DFT results

Calculations on the first transition state in the aqueous cleavage of the Ge-O bond of GeH(SiH3)2-OH (a cluster model of SiGe) by OH⁻ (3 further explicit waters, etchant at 1 mol/L, associative path; at this point: Ge-O forms and H transfer) with B3LYP-D4/C-PCM yield a Ge–O(leaving group) distance of 1.882 Å, an absolute value of the imaginary frequency of 712 cm⁻¹, a length of the forming Ge–O bond of 2.647 Å and an angle θ between the incipient bond and the bond to the leaving group (LG) of 174 °.